Calculated properties

amorphous InGaZnO4, O atom (bonded to 1 In, 1 Ga and 2 Zn; 3.93 Å from the defect) at an O vacancy (charge 0; the missing O was bonded to 1 In and 2 Ga; nearest metals Ga at 1.9 Å, In at 2.2 Å, Ga at 3.0 Å, In at 3.0 Å and Zn at 3.5 Å) by HSE06 on r2SCAN geometries (remark: such values missed their lab check; a learned potential made the glass; includes a lasting rearrangement of the glass) -> quadrupole coupling C_Q of ¹⁷O -2.33 MHz